DFT results

When an In atom (bonded to 6 O; 3.95 Å from the defect) at an O vacancy holding one H (charge +1; as H on metal; the missing O was bonded to 4 In; nearest metals In at 2.1 Å, In at 2.1 Å, In at 2.4 Å, In at 2.5 Å and In at 3.5 Å) in amorphous In2O3 is calculated with DFT-r2SCAN (remark: such values missed their lab check, which had only other elements; a learned potential made the glass), the quadrupole coupling C_Q of ¹¹⁵In is -97 MHz and the field-gradient asymmetry η is 0.49.
We ran HSE06 on r2SCAN geometries on an In atom (bonded to 6 O; 3.16 Å from the defect) at interstitial H (charge -1; as a hydroxyl; nearest metals Ga at 2.3 Å, Ga at 2.5 Å, In at 2.5 Å, In at 3.2 Å and In at 3.2 Å) in amorphous indium gallium oxide with an atomic In:Ga ratio of 1:1 (remark: such values missed their lab check, which had only other elements; a learned potential made the glass; metals trap two of the electrons, and in HSE06 such forms are almost never as stable as charge +1; includes a lasting rearrangement of the glass) and found that its quadrupole coupling C_Q of ¹¹⁵In is -252 MHz.
When an In atom (bonded to 6 O; 3.84 Å from the defect) at an O vacancy holding one H (charge +1; as H on metal; the missing O was bonded to 4 In; nearest metals In at 2.1 Å, In at 2.2 Å, In at 2.3 Å, In at 2.8 Å and In at 3.8 Å) in non-crystalline In–Ga–Zn oxide with [In]:[Ga]:[Zn] = 4:1:1 is calculated with HSE06 on r2SCAN geometries (remark: such values missed their lab check, which had only other elements; a learned potential made the glass), the quadrupole coupling C_Q of ¹¹⁵In is 240 MHz.
When an In atom (bonded to 4 O at 2.01 to 2.10 Å) in non-crystalline In–Ga–Zn oxide with [In]:[Ga]:[Zn] = 2:3:1 (no defects, quench #4) is calculated with DFT-r2SCAN (remark: such values missed their lab check, which had only other elements; a learned potential made the glass), the quadrupole coupling C_Q of ¹¹⁵In is -315 MHz and the field-gradient asymmetry η is 0.58.
When an In atom (with a share of the trapped electrons; neighbours O at 2.08, 2.15, 2.27 and 2.33 Å; nearest metal In at 2.83 Å; 1.94 Å from the defect) at an O vacancy (charge 0; the missing O was bonded to 2 In and 1 Ga; nearest metals In at 1.7 Å, In at 1.9 Å, Ga at 2.0 Å, In at 3.6 Å and In at 3.8 Å) in amorphous In-Ga oxide (In:Ga = 2:1) is calculated with DFT-r2SCAN (remark: such values missed their lab check, which had only other elements; a learned potential made the glass), the quadrupole coupling C_Q of ¹¹⁵In is -261 MHz and the field-gradient asymmetry η is 0.55.
When an In atom (bonded to 4 O and 1 H; to 5 O without the defect; 2.07 Å from the defect) at an O vacancy holding two H (charge 0; as two H on metals; the missing O was bonded to 1 In, 1 Ga and 1 Zn; nearest metals Ga at 1.8 Å, Zn at 1.9 Å, In at 2.2 Å, Ga at 3.2 Å and Ga at 3.5 Å) in non-crystalline In–Ga–Zn oxide with [In]:[Ga]:[Zn] = 3:2:1 is calculated with DFT-r2SCAN (remark: such values missed their lab check, which had only other elements; a learned potential made the glass), the quadrupole coupling C_Q of ¹¹⁵In is -180 MHz and the field-gradient asymmetry η is 0.43.
We ran DFT-r2SCAN on an In atom (bonded to 5 O; 3.50 Å from the defect) at an O vacancy (charge +2; the missing O was bonded to 3 Ga; nearest metals Ga at 1.9 Å, Ga at 2.1 Å, Ga at 2.4 Å, Ga at 3.1 Å and In at 3.3 Å) in amorphous indium gallium oxide with an atomic In:Ga ratio of 1:2 (remark: such values missed their lab check, which had only other elements; a learned potential made the glass) and found that its quadrupole coupling C_Q of ¹¹⁵In is 211 MHz and its field-gradient asymmetry η is 0.48.
We ran HSE06 on r2SCAN geometries on an In atom (bonded to 6 O; 3.57 Å from the defect) at interstitial H (charge -1; as H on metal; nearest metals Ga at 1.6 Å, In at 2.6 Å, Ga at 2.7 Å, Zn at 2.7 Å and Ga at 2.8 Å) in non-crystalline In–Ga–Zn oxide with [In]:[Ga]:[Zn] = 2:1:1 (remark: such values missed their lab check, which had only other elements; a learned potential made the glass; usually not the lowest form at this charge) and found that its quadrupole coupling C_Q of ¹¹⁵In is 179 MHz.
When an In atom (bonded to 6 O; 3.83 Å from the defect) at an O vacancy (charge 0; the missing O was bonded to 4 In; nearest metals In at 1.9 Å, In at 1.9 Å, In at 2.3 Å, In at 2.4 Å and In at 3.8 Å) in amorphous In-Zn oxide (In:Zn = 5:1) is calculated with LAK on r2SCAN geometries (remark: such values missed their lab check, which had only other elements; a learned potential made the glass; it may ionize in a larger cell), the quadrupole coupling C_Q of ¹¹⁵In is 89 MHz.
We ran LAK on r2SCAN geometries on an In atom (bonded to 6 O; 3.92 Å from the defect) at an O vacancy holding two H (charge 0; as two H on metals; the missing O was bonded to 2 In, 1 Ga and 1 Zn; nearest metals In at 2.0 Å, In at 2.2 Å, Ga at 2.3 Å, Zn at 2.8 Å and Ga at 3.3 Å) in non-crystalline In–Ga–Zn oxide with [In]:[Ga]:[Zn] = 3:1:2 (remark: such values missed their lab check, which had only other elements; a learned potential made the glass; includes a lasting rearrangement of the glass) and found that its quadrupole coupling C_Q of ¹¹⁵In is 255 MHz.
We ran DFT-r2SCAN on an In atom (bonded to 6 O; 3.22 Å from the defect) at interstitial H (charge -1; as a hydroxyl; nearest metals In at 2.4 Å, In at 2.6 Å, Zn at 2.6 Å, Zn at 2.8 Å and Ga at 2.9 Å) in a-InGaZnO4 obtained at a quenching rate of 270 K ps⁻¹ (remark: such values missed their lab check, which had only other elements; a learned potential made the glass; it may ionize in a larger cell; metals trap two of the electrons, and in HSE06 such forms are almost never as stable as charge +1; includes a lasting rearrangement of the glass) and found that its quadrupole coupling C_Q of ¹¹⁵In is 277 MHz and its field-gradient asymmetry η is 0.72.
We ran HSE06 on r2SCAN geometries on an In atom (bonded to 6 O; 3.39 Å from the defect) at an O vacancy (charge 0; the missing O was bonded to 2 In and 2 Zn; nearest metals In at 1.6 Å, In at 1.9 Å, Zn at 2.3 Å, Zn at 2.7 Å and Zn at 2.9 Å) in non-crystalline In–Ga–Zn oxide with [In]:[Ga]:[Zn] = 5:1:6 (remark: such values missed their lab check, which had only other elements; a learned potential made the glass) and found that its quadrupole coupling C_Q of ¹¹⁵In is -125 MHz.
When an In atom (bonded to 6 O at 2.06 to 2.61 Å) in amorphous In-Zn oxide (In:Zn = 1:2) (defect-free, quenched sample 6) is calculated with HSE06 on r2SCAN geometries (remark: such values missed their lab check, which had only other elements; a learned potential made the glass), the quadrupole coupling C_Q of ¹¹⁵In is -237 MHz.
We ran HSE06 on r2SCAN geometries on an In atom (with a share of the trapped electrons; neighbours O at 2.10, 2.13 and 2.24 Å; nearest metal In at 3.11 Å; 2.22 Å from the defect) at interstitial H (charge -1; as a hydroxyl; nearest metals In at 2.2 Å, Zn at 2.3 Å, Zn at 2.3 Å, Zn at 2.5 Å and Zn at 2.8 Å) in amorphous In-Zn oxide (In:Zn = 1:1) (remark: such values missed their lab check, which had only other elements; a learned potential made the glass; it may ionize in a larger cell; metals trap two of the electrons, and in HSE06 such forms are almost never as stable as charge +1) and found that its quadrupole coupling C_Q of ¹¹⁵In is -286 MHz and its field-gradient asymmetry η is 0.77.
When an In atom (neighbours O at 2.06, 2.07, 2.29, 2.40 and 2.49 Å; H at 1.83 Å; nearest metal Ga at 2.99 Å; 1.83 Å from the defect) at interstitial H (charge -1; as H on metal; nearest metals In at 1.8 Å, In at 2.3 Å, In at 2.7 Å, In at 3.0 Å and Ga at 3.2 Å) in non-crystalline In–Ga–Zn oxide with [In]:[Ga]:[Zn] = 3:1:1 is calculated with DFT-r2SCAN (remark: such values missed their lab check, which had only other elements; a learned potential made the glass; usually not the lowest form at this charge), the quadrupole coupling C_Q of ¹¹⁵In is 343 MHz and the field-gradient asymmetry η is 0.80.
We ran HSE06 on r2SCAN geometries on an In atom (bonded to 5 O; 3.19 Å from the defect) at interstitial H (charge -1; as a hydroxyl; nearest metals Zn at 2.4 Å, In at 2.8 Å, In at 2.9 Å, In at 3.0 Å and In at 3.1 Å) in amorphous In-Zn oxide (In:Zn = 2:1) (remark: such values missed their lab check, which had only other elements; a learned potential made the glass; metals trap two of the electrons, and in HSE06 such forms are almost never as stable as charge +1) and found that its quadrupole coupling C_Q of ¹¹⁵In is 128 MHz.